1. amorphous Si3N4 surface carrying 4.3 × 10¹⁴ NH2/cm² and 4.3 × 10¹⁴ NH/cm², band of the bend of NH bonded to two Si (the 2nd highest in wavenumber of 3 such; 3 modes per cell), A_cell = 1.2 nm²: r²SCAN+rVV10 (remark: such values missed their lab check in r2SCAN+rVV10; one small patch, and a learned potential made the glass) lower end of the band's harmonic frequency range 1080 cm⁻¹, maximum harmonic wavenumber among the band's modes 1137 cm⁻¹, harmonic vibrational wavenumber for light polarised along the surface normal 1130 cm⁻¹, harmonic frequency ω as probed by a surface-parallel IR field 1106 cm⁻¹
2. hydroxylated α-Al2O3(0001), with 15.3 bridging OH per nm², band of the Al-O stretch of OH bonded to two Al (3 modes per cell) at the reacting site after the step O-H* + Hf(MeCp)2Me(OMe) → O-Hf(MeCp)2(OMe)* + CH4, 1.4 nm² cell: r²SCAN+rVV10 (remark: such values missed their lab check in r2SCAN+rVV10; the product may have lower forms) lower end of the band's harmonic frequency range 693 cm⁻¹, maximum harmonic wavenumber among the band's modes 724 cm⁻¹